First-principles data

1. Sr$_3$Ag$_2$Zn$_2$P$_4$ (space group P-3m1): DFT (LDA) DOS within ~0.4 eV of E$_F$ 0.114 states/eV per atom
2. HfMnPtRh (space group F-43m): DFT (LDA) DOS within ~0.2 eV of E$_F$ 0.808 states/eV per atom, avg. Fermi velocity v$_F$ 4.519 10⁵ m/s, spin polarization near the Fermi level -20.20 %, highest spin moment of any atom 3.771 μB